Calculations on an unsupported (001) nanosheet comprising 6 cationic layers of m-Hf0.5Zr0.5O2 (P21/c) (Hf and Zr planes in alternation, 2×1 cell, bare slab, 1 Be substituted for Hf and 1 O vacancy per 53 Å² cell, dopants at mid-thickness) with LDA on r2SCAN+rVV10 geometries (remark: not checked against measurements; its sign can depend on which middle layer the dopants took) yield a change in vacuum level difference upon doping (initially higher-E_vac face minus initially lower-E_vac face) of 0.29 eV.
With LDA on r2SCAN+rVV10 geometries, we obtain for a free-standing (111) slab of polar orthorhombic (Pca21) Hf0.5Zr0.5O2 with 6 cation layers (polar axis c, Hf and Zr in alternate planes, with 1 × (OH⁻ added on the positive face and H⁺ added on the negative face), doped with 2 N for O and 1 O vacancy per 45 Å² cell, dopants in the outermost cation layer at the polarization's positive face) (remark: not checked against measurements; includes a lasting rearrangement of the host; sensitive to the arrangement of H) a doping-induced change in the vacuum level difference (positive polar surface minus negative polar surface) of -0.31 eV.
With r2SCAN+rVV10, we obtain for a free-standing (001) slab of polar orthorhombic (Pca21) Hf0.5Zr0.5O2 with 6 cation layers (polar axis c, Hf and Zr in alternate planes, 1×2 cell, with 2 × (OH⁻ added on the positive face and H⁺ added on the negative face), doped with 1 Ta for Hf and 1 N for O per 53 Å² cell, dopants in the outermost cation layer at the polarization's positive face) (remark: not checked against measurements; includes a lasting rearrangement of the host; sensitive to the arrangement of H) a doping-induced change in the vacuum level difference (positive polar surface minus negative polar surface) of -0.44 eV.
With r2SCAN on r2SCAN+rVV10 geometries, we obtain for a free-standing (111) film of 6 cation layers cut from polar orthorhombic (Pca21) ZrO2 (polar axis c, 1×2 cell, with 2 × (OH⁻ added on the positive face and H⁺ added on the negative face), doped with 2 Al for Zr and 1 O vacancy per 92 Å² cell, dopants in the outermost cation layer at the polarization's negative face) (remark: not checked against measurements; includes a lasting rearrangement of the host; sensitive to the arrangement of H) a doping-induced change in the vacuum level difference (positive polar surface minus negative polar surface) of -0.13 eV.